Simulation summary

| Crystal | Space group | System | Functional | Remark | Result |
|---|---|---|---|---|---|
| one chromium atom on an unsupported 1H-TaS₂ monolayer with a pair of sulfur vacancies stacked directly above one another in the two faces | - | - | RPBE on rev-vdW-DF2 geometries | the same calculation in r2SCAN+rVV10 missed its lab check | depth of the deepest binding site below the free-atom energy (positive if bound) 2.66 eV; transition-state energy for penetration relative to the free atom -0.38 eV; energy at the global minimum site vs. adatom on the pristine sheet 0.23 eV; energy relative to an adatom on the pristine sheet at the transition state for passing through 2.51 eV |
| aluminum nitride (AlN) | P6₃mc | Al primary knock-on atom (PKA), wurtzite structure, bonded to 4 N, 192-atom cell at 0 K, kicked along [-0.7 1 -0.3 0.12], 50° from pointing at a bonded neighbour, on a line that passes 0.8 Å from the Al atom 3.0 Å ahead, one trajectory after a recoil of 39.1 eV | r²SCAN molecular dynamics | - | final N_vac(Al) 1; final N_vac(N) 0.00; number of displaced atoms remaining (interstitial, off-site or antisite) 2; number of atoms relocated to another lattice site of their own species 1; final PKA displacement 4.2 Å |